When orthorhombic VTaGe₂ in No. 55 is calculated with r2SCAN, the density ρ is 10.27 g/cm3, the decomposition energy ΔE_d (compound minus competing phases) is 81 meV per atom, the atomization energy per atom is 5.37 eV atom⁻¹ and the total DOS at the Fermi energy is 0.50 per eV per atom. We ran r2SCAN on monoclinic Sn₂AuNb in No. 11 and found that its formation energy is -0.03 eV atom⁻¹. We ran SCAN on monoclinic NbAg₂SbO₆ in No. 12 and found that its density ρ is 6.19 g/cm3. When the (111) surface plane of monoclinic Zr₃Fe₃Mn₂Y₄Sr₄O₂₄ in No. 9 is calculated with r2SCAN (remark: may be polar), the E_surf is 1.26 J/m^2.